Calculated properties

WOF3 (space group Cmcm), free-standing 2D crystal, 1 layer thick
functional: MS-PBEl
work function φ: 5.43 eV

Ba3P2O8 (space group R-3m), Sc substituting for Ba (6-fold site), 16.7% Sc
functional: r2SCAN
remark: doubtful: the cells may differ in a second way, such as a distortion that only some of them made, so their differences needn't come from the stated change
highest spin moment of any atom: 0.662 Bohr magnetons

MgInAlTe4 (space group I-4), substitutional Ti on the In site, 1 out of 5
functional: RS-DDH
calculated width of the largest electronic gap close to EF: 2.040 eV
calculated energy of the lowest unoccupied state relative to the highest occupied state: 2.040 eV
M_tot per cell: 1 Bohr magnetons
highest spin moment of any atom: 0.926 Bohr magnetons

wurtzite-kesterite Cu2ZnSiS4, substitutional Ga on the Si site, 1 out of 4
functional: PET-OMat-S (machine-learned potential)
substitution energy: -0.06 eV

Sr2AgGa3 (space group Fmmm), substitutional Zn on the Ga site (site 1 of 2), 1 out of 18
functional: r2SCAN
mean density of states in a window of roughly ±0.4 eV centred on EF: 0.555 states/eV per atom

MnPt8 (space group I4/mmm), neutral Pt vacancy defect (next to 1 Mn and 11 Pt), supercell of 27 atoms, under platinum-rich conditions
functional: r2SCAN+rVV10
remark: doubtful: it includes the strain energy of another functional's geometry
ΔEf: 1.62 eV

β-As2Te3 (space group R-3m), Ca substituting for Te (6-fold site), 1 in 21
functional: r2SCAN+D3(BJ)
mean distance between the dopant and its 6 nearest neighbours: 3.132 Å
relative variation of the volume per atom: 3.671 %

Ba2C2Cl (space group C2/c)
functional: SCAN
remark: doubtful: the average over energy may be far from the value at the Fermi level itself, and can even change the other way
mean density of states in a window of roughly ±0.4 eV centred on EF: 0.362 states/eV per atom

BaTlAs(11-20) surface (space group P3m1), film thickness 6.9 Å
functional: HSE06
calculated direct gap Eg,dir: 1.197 eV

Sr2GeN2(110) surface (space group Cmce), film thickness 7.3 Å
functional: rev-vdW-DF2
IP: 2.80 eV

ScAu2Zn (space group Fm-3m), substitutional Ta on the Sc site, 1 out of 8
functional: r2SCAN
substitution energy: 2.40 eV

GdNiAl(10-10) surface (space group P-62m), film thickness 11.8 Å
functional: r2SCAN
work function φ: 2.98 eV